AlRhTa2O8 (space group Imm2)
functional: PBEsol
cell volume per atom: 10.7 Å3/atom

AlAsN2O (space group Cc), Cd_Al, 1 in 6
functional: PBE+D3(BJ)
calculated widest gap in the density of states around EF: 2.763 eV
calculated occupied-unoccupied gap: 0.039 eV

NbTa2C3 (space group P-3m1)
functional: PBE
unit-cell edge length a: 3.166 angstrom
unit-cell parameter c: 7.763 angstrom
mass density: 12.09 g/cc
average distance from each atom to its closest neighbor: 2.232 angstrom
closest atom–atom distance: 2.224 angstrom

Hg5S4Se (space group I-4m2), (100) surface, 8.4 Å film
functional: WC
IP: 5.53 eV

Sr2CuO4 (space group I4/mmm)
functional: PBE
remark: doubtful
DOS within ~0.2 eV of EF: 0.317 states/eV per atom

Bi2Sb2Se3Te3 (space group Pm)
functional: PBE+D3(BJ)
remark: without LO-TO splitting
highest optical phonon frequency at Γ: 173 1/cm

In5AlP6 (space group Pmm2)
functional: r2SCAN
calculated band gap: 1.36 eV

fluorite-type CoSi2 (111) surface, 15.3 Å film
functional: PBEsol
E_surf: 1.70 J/m²

Zn3SiGe2Cl18, isolated sheet
functional: HSE06@PBE
electron affinity: 4.91 eV

Mo6Li2P3Cl3 (space group Pm)
functional: PBE+D3(BJ)
remark: doubtful: the gap is so narrow that the bands may be crossed or inverted
calculated band gap: 0.12 eV

alpha-GeTe (11-20) surface (space group R3m), 6.3 Å film
functional: HSE06
calculated minimum direct energy gap: 1.123 eV

GeSiO4 (space group C222_1), N_O (site 2 of 2), 6.25% N
functional: PW91
total magnetization of the cell: 1 μB
maximum atom-resolved spin moment: 0.758 μB

Fe3WMo2Ge2 (space group Pmm2)
functional: PBE
cell volume per atom: 13.9 Å3/atom

GaRu3 (space group P6_3/mmc)
functional: PBE
DOS within ~0.2 eV of EF: 1.427 states/eV per atom

VWS4 (space group P-6m2), Vac_S^{0} (next to 3 W), 24-atom cell, from the pure elements
functional: MACE-MPA-0 (machine-learned potential)
remark: doubtful: it includes the strain energy of another functional's geometry
defect formation enthalpy ΔHf: 2.63 eV

Cu2Sb (space group P4/nmm), (100) surface, 4.0 Å film
functional: PBE
average distance from each atom to its closest neighbor: 2.527 angstrom
film thickness (nucleus to nucleus): 3.032 angstrom
closest atom–atom distance: 2.444 angstrom

SnGe4SeTe4 (space group Cm), neutral Sn-on-Ge antisite (site 2 of 4), 30-atom cell
functional: r2SCAN+rVV10
mean outward relaxation of the nearest neighbours around the defect: 0.112 angstrom
greatest distance moved by any host atom: 0.116 angstrom

ZrHf3N4 (space group I4/mmm), V_N^{0} (next to 4 Hf and 2 Zr), 32-atom cell
functional: WC
DOS within ~0.4 eV of EF: 0.316 states/eV per atom

Ti2Hf (100) surface (space group C2/m), 9.7 Å film
functional: r2SCAN
remark: doubtful: it includes the strain energy of another functional's geometry
E_surf: 1.83 J/m²

orthorhombic GeS (space group Pnma), isolated sheet, 1 layer
functional: vdW-DF-C09
remark: doubtful: it relaxed to a cell whose proportions differ from the given one's by over 8%
conduction-band effective mass: 0.18 mₑ

C15 Ir2Ca (space group Fd-3m)
functional: PBEsol
DOS within ~0.4 eV of EF: 0.887 states/eV per atom

BiAs3Sb4Se6Te6 (space group Pm)
functional: RPBE+D3
remark: doubtful: it includes the strain energy of another functional's geometry
ΔHf: -0.14 eV/atom

ReMnHg2O6 (space group Fm-3m)
functional: WC
remark: not the ground state
net magnetic moment μ: 0.40 μ_B/atom

AlB2-type MnB2 (space group P6/mmm)
functional: LAK
DOS within ~0.4 eV of EF: 0.131 states/eV per atom
maximum atom-resolved spin moment: 3.204 μB
observed: ordered moment = 2.6 μB (for Mn, 77 K)

AuBr (space group P42/ncm), Cd substituting for Au, under +1.2% of biaxial strain in the (001) plane, 12.5% Cd
functional: PBE+D3(BJ)
remark: doubtful
total magnetization of the cell: 0.122 μB
maximum atom-resolved spin moment: 0.028 μB

Na2AgBi3S6 (space group P-1), neutral Bi vacancy (site 1 of 2), 24-atom cell
functional: RPBE
calculated widest gap in the density of states around EF: 1.227 eV
calculated occupied-unoccupied gap: 0.000 eV

Na4TlCl4Br (space group R-3m), neutral Tl-on-Cl antisite (next to 3 Na and 3 Tl), 30-atom cell
functional: PBEsol
mean outward relaxation of the nearest neighbours around the defect: 0.474 angstrom
greatest distance moved by any host atom: 0.887 angstrom

Al2PSb (11-20) surface (space group R3m), 8.3 Å film
functional: r2SCAN
average distance from each atom to its closest neighbor: 2.419 angstrom
film thickness (nucleus to nucleus): 7.245 angstrom
closest atom–atom distance: 2.322 angstrom

AsSbS3 (space group C2/m), S_As^{0}, 30-atom cell
functional: r2SCAN+D3(BJ)
mean outward relaxation of the nearest neighbours around the defect: 0.259 angstrom
greatest distance moved by any host atom: 0.788 angstrom

Mo2ReS3Se3 (space group Cm)
functional: optB88-vdW
calculated band gap: 0.00 eV

sphalerite-type CdSe (110) surface, 10.9 Å film
functional: HSE06
calculated band gap: 2.09 eV
observed: bulk CdSe (zincblende, F-43m): band gap = 1.7 eV (300 K)

beta-Ge3N4 (space group P6_3/m), V_N^{0} (site 2 of 2), 28-atom cell
functional: PBEsol
mean outward relaxation of the nearest neighbours around the defect: -0.116 angstrom
greatest distance moved by any host atom: 0.117 angstrom